rev-vdW-DF2 gives a lone vanadium adatom on otherwise adsorbate-free β-Mo2N(001) a distance to the nearest Mo atom (at its lowest site) of 2.45 Å, a height above the clean surface's outermost atom (at its lowest site) of 0.99 Å, a Bader charge (at its lowest site) of 0.34 e and a magnitude of its Hirshfeld spin moment (at its lowest site) of 0.00 μB.

r²SCAN predicts that an O atom (bonded to 1 In, 1 Ga and 1 Zn; to 1 In and 2 Ga without the defect; 3.16 Å from the defect) at interstitial H (charge -1; as a hydroxyl; nearest metals In at 2.4 Å, Ga at 2.5 Å, Ga at 2.7 Å, In at 2.8 Å and In at 2.8 Å) in non-crystalline In–Ga–Zn oxide with [In]:[Ga]:[Zn] = 1:4:1 (remark: not checked against measurements; a learned potential made the glass; metals trap two of the electrons, and in HSE06 such forms are almost never as stable as charge +1; includes a lasting rearrangement of the glass; without the cell's charged background, about 0.2 eV higher per unit of positive charge; with the core hole its sign may differ) has an initial-state O 1s binding-energy shift (relative to its element's mean in the defect-free film) of -0.04 eV and an initial-state O 1s binding-energy shift (relative to the same atom without the defect) of -0.24 eV.

r2SCAN+rVV10 predicts that the reaction In-O-H* + SiCl4 → In-O-SiCl3* + HCl (next cycle's ligand exchange; following O-H* + InMe3 → O-InMe2* + CH4 and then O-InMe2* + H2O → O-InMe(OH)* + CH4 and then O-InMe(OH)* + H2O → O-In(OH)2* + CH4; the grafted In is bonded to one O and one OH of the surface) on (101)-oriented alpha-cristobalite SiO2 with a silanol number of 4.9 OH/nm2 (all single silanols) (simulation cell of area 1.63 nm²) (remark: other bonds change too; the starting surface has a lower form) has a zero-point correction to the activation barrier (from an intermediate) of -0.12 eV, a zero-point correction to the transition-state energy (relative to the separated reactants) of 0.02 eV and a zero-point correction to the reaction energy (from the separated reactants to the separated products) of -0.10 eV.

LC-ωPBE-D3(BJ)/SMD//B3LYP-D4 predicts that the Si(SiH3)(SnH3)(OH)-H + CH3CO3H reaction in water (Si-H bond oxidation, SiGeSn cluster model) (microsolvated by 3 additional H2O, c(etchant) = 1 mol/L, oxidation in multiple steps) (remark: this method missed its lab check) has a Gibbs energy barrier at 25 °C (largest rise from the reactants or any minimum reached first) of 115.3 kJ/mol and a log10 of the Eyring rate per bond in s⁻¹ (25 °C, 1 mol/L of etchant) of -7.4.

r2SCAN with a full core hole predicts that an O atom (neighbours Ga at 1.78 Å (which has 4 O), Ga at 1.80 Å (4 O); 3.77 Å from the defect) at an O vacancy (charge 0; the missing O was bonded to 1 In and 2 Ga; nearest metals Ga at 1.4 Å, Ga at 1.5 Å, In at 3.3 Å, In at 3.4 Å and Ga at 3.5 Å) in non-crystalline In–Ga–Zn oxide with [In]:[Ga]:[Zn] = 1:2:1 (broadening of 1 eV, energy axis shifted so the ZnO peak matches experiment) (remark: such values missed their lab check; a learned potential made the glass; includes a lasting rearrangement of the glass) has an onset of the O K-edge absorption (where the cross-section reaches 0.25 Mb) of 531.76 eV, a centroid of the O K-edge absorption (over 528 to 548 eV) of 538.67 eV, a peak energy of the O K-edge absorption (1st of 4 peaks) of 534.3 eV, a peak energy of the O K-edge absorption (2nd of 4 peaks) of 537.9 eV, a peak energy of the O K-edge absorption (3rd of 4 peaks) of 544.5 eV and a peak energy of the O K-edge absorption (4th of 4 peaks) of 547.1 eV.

harmonic transition-state theory on RPBE//rev-vdW-DF2 predicts that the SiH3SiH2SiH2–H bond-breaking step Si3H8* → SiH3SiH2SiH2* + H* on Si-terminated t-WSi2(112) with 9.6 CO nm⁻² preadsorbed (A = 1.24 nm²) (remark: the layer has a lower arrangement that the search missed; the surface itself rearranges; counts from the reactant's rearranged layer; the top may be too high, as its layer is in a higher form than the reactant's; the search may have missed a lower arrangement of the layer; may include a further rebuilding of the surface; the layer is metastable; only an estimate, as no saddle converged) has a log10 of the reaction probability per collision from the gas (300 °C, if the layer doesn't block it) of -22.7.

r²SCAN predicts that W at the Σ3 (112)[1-10] symmetric tilt grain boundary in fcc Rh (substituting for Rh, 5.65 solute atoms per nm²) (remark: the solute's site lies off the boundary plane) has a shortest W-Rh distance of 2.60 Å, a shortest W-W distance of 2.69 Å, a Bader charge of the W solute of 0.98 e and an expansion normal to the boundary, relative to the clean one of 0.06 Å.

ωB97X-D3(BJ) gives the gas-phase ligand exchange NbBr5 + SiCl4 → NbBr4Cl + SiBrCl3 a Nb-Cl distance (new bond in the first product) of 2.30 Å, a Nb-Cl Mayer bond order (new bond in the first product) of 1.14, a Hirshfeld charge on the Nb in the first product of 0.63 e, a Si-Br distance (new bond in the second product) of 2.18 Å, a Si-Br Mayer bond order (new bond in the second product) of 1.25 and a Hirshfeld charge on the Si in the second product of 0.32 e.

r2SCAN+rVV10//rev-vdW-DF2 predicts that P(CH3)2 adsorbed on Al/Cu-terminated η2-CuAl(001) (axes b < c < a) (remark: the same calculation in rev-vdW-DF2 missed its lab check) has a formation energy (against CH4(g), PH3(g) and H2(g)) of -0.54 eV.

ωB97M-V//r2SCAN+rVV10 predicts that the ligand transfer F* + SOCl2 → Cl* + SOFCl, which hands Cl to a top Zn atom (originally bonded to 5 F) on ZnF2 (110) (cell area 1.65 nm²) (remark: r2SCAN+rVV10 missed its lab check on barriers; a lower path may exist) has an activation barrier (from the adsorbed state) of 0.84 eV, a transition-state energy (relative to the separated reactants) of -0.13 eV and a reverse barrier (from the adsorbed products) of 0.37 eV.

CCSD(T)//ωB97X-D3(BJ) predicts that the gas-phase dissociative ionization e⁻ + Zn(SMe)2 → Zn(SMe) + SMe⁺ (rearranged) + 2 e⁻ (remark: not checked against measurements) has a thermochemical threshold energy at 0 K of 11.26 eV.

HSE06 on r2SCAN geometries gives an In atom (with a share of the trapped electrons; neighbours O at 2.13, 2.18, 2.23, 2.25 and 2.55 Å; nearest metal In at 2.86 Å; 4.11 Å from the defect) at an O vacancy holding one H (charge -1; as H on metal; the missing O was bonded to 3 Ga; nearest metals Ga at 1.9 Å, Ga at 2.1 Å, Ga at 2.4 Å, Ga at 2.7 Å and Ga at 3.4 Å) in amorphous indium gallium oxide with an atomic In:Ga ratio of 1:2 (remark: such values missed their lab check, which had only other elements; a learned potential made the glass; it may ionize in a larger cell; metals trap two of the electrons, and in HSE06 such forms are almost never as stable as charge +1) a quadrupole coupling C_Q of ¹¹⁵In of 335 MHz and a field-gradient asymmetry η of 0.16.